Simulation summary

At the DFT (r2SCAN) level, LaNb4S8 (lanthanum niobium sulfide) (C2/m) shows a principal component of the electric field gradient at the lanthanum site of -20.8 ×10²¹ V/m².
According to DFT (r2SCAN), SrAuCd intermetallic (Pnma) has a principal component of the electric field gradient at the gold site of 20.5 ×10²¹ V/m² and an EFG asymmetry (Au) of 0.79.
According to DFT (r2SCAN), PtCuAg intermetallic (I4mm) has a principal component of the electric field gradient at the platinum site of 6.09 ×10²¹ V/m² and an EFG asymmetry (Pt) of 0.00.
At the DFT (r2SCAN) level, Y2Pt3AgGe4 (yttrium platinum silver germanide) (P-4m2) shows a principal component of the electric field gradient at the silver site of -0.09 ×10²¹ V/m².
According to DFT (r2SCAN), YAgAuSi2 (yttrium silver gold silicide) (I-4m2) has a principal component of the electric field gradient at the gold site of -10.8 ×10²¹ V/m² and an EFG asymmetry (Au) of 0.00.
According to DFT (r2SCAN), SrCa2Pd7Pt2 intermetallic (R-3m) has a principal component of the electric field gradient at the platinum site of -7.10 ×10²¹ V/m² and an EFG asymmetry (Pt) of 0.00.
According to DFT (r2SCAN), Ba8In2Bi intermetallic (C2/m) has a principal component of the electric field gradient at the indium site of -8.33 ×10²¹ V/m², an EFG asymmetry (In) of 0.60, an absolute value of the nuclear quadrupole coupling constant of indium of 155 MHz, a highest zero-field quadrupole resonance frequency of the In nuclei of 25.1 MHz, a principal component of the electric field gradient at the bismuth site of 13.2 ×10²¹ V/m² and an EFG asymmetry (Bi) of 0.14.
At the DFT (r2SCAN) level, LaScIn2 intermetallic (P4/mmm) shows a principal component of the electric field gradient at the indium site of -1.83 ×10²¹ V/m², an EFG asymmetry (In) of 0.00, an absolute value of the nuclear quadrupole coupling constant of indium of 34.1 MHz and a highest zero-field quadrupole resonance frequency of the In nuclei of 5.68 MHz.
At the DFT (r2SCAN) level, C15 ErPt2 shows a principal component of the electric field gradient at the platinum site of -25.0 ×10²¹ V/m² and an EFG asymmetry (Pt) of 0.00.
At the DFT (r2SCAN) level, Y2IrPtSi4 (Amm2) shows a principal component of the electric field gradient at the iridium site of 3.05 ×10²¹ V/m², an EFG asymmetry (Ir) of 0.28, an absolute value of the nuclear quadrupole coupling constant of iridium of 60.1 MHz, a highest zero-field quadrupole resonance frequency of the Ir nuclei of 30.5 MHz, a principal component of the electric field gradient at the platinum site of 4.18 ×10²¹ V/m² and an EFG asymmetry (Pt) of 0.99.
At the DFT (r2SCAN) level, Mg3Ir2Si3 (magnesium iridium silicide) (Pnma) shows a principal component of the electric field gradient at the iridium site of -16.2 ×10²¹ V/m², an EFG asymmetry (Ir) of 0.72, an absolute value of the nuclear quadrupole coupling constant of iridium of 319 MHz and a highest zero-field quadrupole resonance frequency of the Ir nuclei of 173 MHz.
At the DFT (r2SCAN) level, AuIr5S8 (F-43m) shows a principal component of the electric field gradient at the gold site of 0.00 ×10²¹ V/m².
At the r2SCAN+rVV10 level, Na2MgPaTe4 (sodium magnesium protactinium telluride) (P2/m) shows a principal component of the electric field gradient at the magnesium site of 0.52 ×10²¹ V/m², an EFG asymmetry (Mg) of 0.28, an absolute value of the nuclear quadrupole coupling constant of magnesium of 2.49 MHz and a highest zero-field quadrupole resonance frequency of the Mg nuclei of 0.736 MHz.
According to DFT (r2SCAN), BaIrZn2Al intermetallic (P4/mmm) has a principal component of the electric field gradient at the iridium site of 5.45 ×10²¹ V/m² and an EFG asymmetry (Ir) of 0.00.
At the DFT (r2SCAN) level, SrHfTiIr2 (I-4m2) shows a principal component of the electric field gradient at the hafnium site of 22.5 ×10²¹ V/m².
At the DFT (r2SCAN) level, Yb5Pt2 (C2/c) shows a principal component of the electric field gradient at the platinum site of 9.77 ×10²¹ V/m² and an EFG asymmetry (Pt) of 0.32.
At the DFT (r2SCAN) level, CePtAl intermetallic (Pnma) shows a principal component of the electric field gradient at the platinum site of 35.9 ×10²¹ V/m², an EFG asymmetry (Pt) of 0.07 and an EFG asymmetry (Al) of 0.12.
At the DFT (r2SCAN) level, BaAu4In4 intermetallic (P4_2/nmc) shows a principal component of the electric field gradient at the gold site of -11.9 ×10²¹ V/m² and an EFG asymmetry (Au) of 0.25.
According to DFT (r2SCAN), PuOs2Si2 (I4/mmm) has a principal component of the electric field gradient at the osmium site of 14.6 ×10²¹ V/m², an EFG asymmetry (Os) of 0.00, an absolute value of the nuclear quadrupole coupling constant of osmium of 303 MHz and a highest zero-field quadrupole resonance frequency of the Os nuclei of 152 MHz.
According to DFT (r2SCAN), PuOs4P12 (plutonium osmium phosphide) (Im-3) has a principal component of the electric field gradient at the osmium site of 17.5 ×10²¹ V/m², an EFG asymmetry (Os) of 0.08, an absolute value of the nuclear quadrupole coupling constant of osmium of 364 MHz and a highest zero-field quadrupole resonance frequency of the Os nuclei of 182 MHz.
At the DFT (r2SCAN) level, Hf6IrSe2 (P-62m) shows a principal component of the electric field gradient at the iridium site of 26.7 ×10²¹ V/m², an EFG asymmetry (Ir) of 0.00, an absolute value of the nuclear quadrupole coupling constant of iridium of 526 MHz and a highest zero-field quadrupole resonance frequency of the Ir nuclei of 263 MHz.
According to r2SCAN+rVV10, Hg2SnCl6 (mercury tin chloride) (C2/c) has a principal component of the electric field gradient at the mercury site of -57.0 ×10²¹ V/m², an EFG asymmetry (Hg) of 0.13, an absolute value of the nuclear quadrupole coupling constant of mercury of 534 MHz and a highest zero-field quadrupole resonance frequency of the Hg nuclei of 267 MHz.
At the r2SCAN+rVV10 level, La4PtTe3 (lanthanum platinum telluride) (Cmmm) shows a principal component of the electric field gradient at the platinum site of -42.6 ×10²¹ V/m² and an EFG asymmetry (Pt) of 0.28.
According to DFT (r2SCAN), La5Ir2Cu intermetallic (I4/mcm) has a principal component of the electric field gradient at the iridium site of -10.7 ×10²¹ V/m², an EFG asymmetry (Ir) of 0.73, an absolute value of the nuclear quadrupole coupling constant of iridium of 211 MHz and a highest zero-field quadrupole resonance frequency of the Ir nuclei of 115 MHz.
According to r2SCAN+rVV10, Ba4Pt intermetallic (Cmce) has a principal component of the electric field gradient at the platinum site of 8.77 ×10²¹ V/m² and an EFG asymmetry (Pt) of 0.63.
At the DFT (r2SCAN) level, Ba4 Cl1 O18 Os6 (I23) shows a principal component of the electric field gradient at the osmium site of 11.0 ×10²¹ V/m² and an EFG asymmetry (Os) of 0.10.
According to DFT (r2SCAN), Ce2RhIr intermetallic (P2_1/m) has a principal component of the electric field gradient at the iridium site of -30.6 ×10²¹ V/m², an EFG asymmetry (Ir) of 0.40, an absolute value of the nuclear quadrupole coupling constant of iridium of 605 MHz and a highest zero-field quadrupole resonance frequency of the Ir nuclei of 310 MHz.
At the r2SCAN+U level, CoRh2IrO8 (cobalt rhodium iridium oxide) (P2/m) shows a principal component of the electric field gradient at the iridium site of -24.0 ×10²¹ V/m², an EFG asymmetry (Ir) of 0.21, an absolute value of the nuclear quadrupole coupling constant of iridium of 473 MHz and a highest zero-field quadrupole resonance frequency of the Ir nuclei of 238 MHz.
At the r2SCAN+rVV10 level, HgAs2 (mercury arsenide) (C2/m) shows a principal component of the electric field gradient at the mercury site of -61.4 ×10²¹ V/m², an EFG asymmetry (Hg) of 0.14, an absolute value of the nuclear quadrupole coupling constant of mercury of 575 MHz and a highest zero-field quadrupole resonance frequency of the Hg nuclei of 288 MHz.
At the DFT (r2SCAN) level, CaHfIr2Al intermetallic (I-4m2) shows a principal component of the electric field gradient at the hafnium site of 11.1 ×10²¹ V/m².
At the DFT (r2SCAN) level, LaRhPdAu (Pmmm) shows a principal component of the electric field gradient at the gold site of -20.9 ×10²¹ V/m² and an EFG asymmetry (Au) of 0.13.
At the DFT (r2SCAN) level, La2PdPt6B (lanthanum palladium platinum boride) (R-3m) shows a principal component of the electric field gradient at the platinum site of -27.7 ×10²¹ V/m², an EFG asymmetry (Pt) of 0.44 and a principal component of the electric field gradient at the boron site of -0.14 ×10²¹ V/m².